First-principles data

compound  symmetry  system  method  remark  ⁴⁷Ti isotropic hyperfine coupling constant [MHz]  ⁴⁷Ti anisotropic hyperfine coupling b (A∥ = a + 2b) [MHz]
rutile TiO2  P42/mnm  Mg_Ti–Mg_Ti complex, charge -1, spin 1/2, about C1 symmetry, nucleus: Ti with 6 O at 1.73 to 2.14 Å, 3.98 Å from the atom with the most spin  r2SCAN on HSE06 geometries  this charge is never the stable one; in a test radical the isotropic part was over 25% off the all-electron value  -1.41  -0.31
tetragonal SrTiO3  -  point defect Rh_Ti, charge 0, spin 1/2, about C1 symmetry, nucleus: Ti with 6 O at 1.87 to 2.04 Å, 3.95 Å from the atom with the most spin  r2SCAN on HSE06 geometries  hardly checked against measurements for such a metal; some of the distortion may be the host's own; in a test radical the isotropic part was over 25% off the all-electron value  1.02  0.00